Simulation summary

Calculations on AlRu2Lu3 (P4/mmm) with PBEsol+DMFT yield a largest lasting moment of a d shell in the paramagnet of 0.052 μB, a largest instantaneous moment of a d shell of 1.442 μB and a mass enhancement of the quasiparticles of 1.064.
Calculations on PtCoF6 (P-31c) with PBEsol+DMFT yield a largest lasting moment of a d shell in the paramagnet of 2.897 μB and a largest instantaneous moment of a d shell of 2.917 μB.
With PBEsol+DMFT, we obtain for the (100) surface of Fe4Co5 (I4/mmm) (8.4 Å film) a largest lasting moment of a d shell in the paramagnet of 2.794 μB and a largest instantaneous moment of a d shell of 2.928 μB.
Calculations on a niobium-for-tellurium substitution (NbTe) in MnLi2TeO6 (R3) (1 in every 4 substituted) with PBEsol+DMFT yield a largest lasting moment of a d shell in the paramagnet of 2.957 μB and a largest instantaneous moment of a d shell of 3.160 μB.
Calculations on Ti2VO6 (Pnnm) with PBEsol+DMFT yield a largest lasting moment of a d shell in the paramagnet of 0.960 μB and a largest instantaneous moment of a d shell of 1.549 μB.
Calculations on MnP-type NiSi (Pnma) with PBEsol+DMFT yield a largest lasting moment of a d shell in the paramagnet of 0.000 μB, a largest instantaneous moment of a d shell of 0.974 μB and a mass enhancement of the quasiparticles of 1.104.
Calculations on VRbP2S7 (C2) with PBEsol+DMFT yield a largest lasting moment of a d shell in the paramagnet of 2.049 μB and a largest instantaneous moment of a d shell of 2.355 μB.
With PBEsol+DMFT, we obtain for a neutral Nb-on-Ti antisite (site 3 of 3) in NbTi3O8 (Pmm2) (24-atom cell) a largest lasting moment of a d shell in the paramagnet of 0.481 μB and a largest instantaneous moment of a d shell of 1.454 μB.